LC-ωPBE-D3(BJ)/SMD//B3LYP-D4 gives the aqueous cleavage of the Si-O bond of Si(OH)3-OH by two HF (3 further explicit waters, etchant at 1 mol/L, its parts already together, associative path) (remark: this method missed its lab check; the change with temperature is unreliable) a decadic logarithm of the Eyring–Polanyi rate per bond in s⁻¹ at 80 °C with the pre-formed etchant complex at 1 mol dm⁻³ of 2.3. PBE0-D3(BJ)/SMD//B3LYP-D4 gives Si–H bond cleavage in Si(SiH3)F2-H (Si cluster model) by H2O in aqueous solution (3 further explicit waters, in pure water, associative path) (remark: this method missed its lab check; the change with temperature is unreliable) a log10(k_Eyring/s⁻¹) per bond at 80 °C in pure water of 3.6 and a log10(k_Eyring/s⁻¹) per bond at 160 °C in pure water of 3.9. LC-ωPBE-D3(BJ)/SMD//B3LYP-D4 gives the attack of aqueous H3PO4 on Si(SiH3)3–H (molecular model of Si) with Si–H bond rupture (3 further explicit waters, etchant at 1 mol/L, direct path with no adduct) (remark: this method missed its lab check; the change with temperature is unreliable) a decadic logarithm of the Eyring–Polanyi rate per bond in s⁻¹ at 80 °C with etchant at 1 mol dm⁻³ of -5.5 and a decadic logarithm of the Eyring–Polanyi rate per bond in s⁻¹ at 160 °C with etchant at 1 mol dm⁻³ of -3.7. PBE0-D3(BJ)/SMD//B3LYP-D4 predicts that the aqueous cleavage of the Si-O bond of Si(OH)-O at a bridgehead of the cage Si(OSiH2O)3SiH (a cluster model of SiO2) by HF2⁻ (3 further explicit waters, etchant at 1 mol/L, associative path) (remark: this method missed its lab check; the change with temperature is unreliable) has a decadic logarithm of the Eyring–Polanyi rate per bond in s⁻¹ at 80 °C with etchant at 1 mol dm⁻³ of 3.6. LC-ωPBE-D3(BJ)/SMD//B3LYP-D4 predicts that the aqueous GaCl2(H2O)-NH2 + HCl reaction (Ga–N cleavage, GaN cluster model) (3 further explicit waters, etchant at 1 mol/L, its parts already together, a path on which the metal first binds the new group) (remark: this method missed its lab check; the change with temperature is unreliable; the metal has fewer neighbors than in many solids, so may react far more easily than its film; the metal may hold too few waters; ωB97M-V's barriers on metals are below measured ones) has a decadic logarithm of the Eyring–Polanyi rate per bond in s⁻¹ at 80 °C with the pre-formed etchant complex at 1 mol dm⁻³ of 4.8. PBE0-D3(BJ)/SMD//B3LYP-D4 gives the aqueous cleavage of the Ge-Si bond of GeH2(SiH3)-SiH3 (a cluster model of SiGe) by HF with acetic acid (3 further explicit waters, etchant at 1 mol/L, its parts already together, direct path with no adduct) (remark: this method missed its lab check; the change with temperature is unreliable; ωB97M-V's barriers for Ge and SiGe are far above those from measured etch rates) a decadic logarithm of the Eyring–Polanyi rate per bond in s⁻¹ at 80 °C with the pre-formed etchant complex at 1 mol dm⁻³ of -13.2. LC-ωPBE-D3(BJ)/SMD//B3LYP-D4 predicts that the Si–H bond-breaking reaction of the model silicon cluster Si(SiH3)2(OH)-H with HF2⁻ in water (3 further explicit waters, etchant at 1 mol/L, associative path) (remark: this method missed its lab check; the change with temperature is unreliable) has a decadic logarithm of the Eyring–Polanyi rate per bond in s⁻¹ at 80 °C with etchant at 1 mol dm⁻³ of 2.5. DLPNO-CCSD(T)/CBS//B3LYP-D4 plus ωB97M-V/SMD solvation predicts that silicon–fluorine bond hydrolysis in Si(OH)3-F by liquid water (3 further explicit waters, in pure water, associative path) (remark: this method missed its lab check; the change with temperature is unreliable) has a log10(k_Eyring/s⁻¹) per bond at 80 °C in pure water of -1.7 and a log10(k_Eyring/s⁻¹) per bond at 160 °C in pure water of -0.7.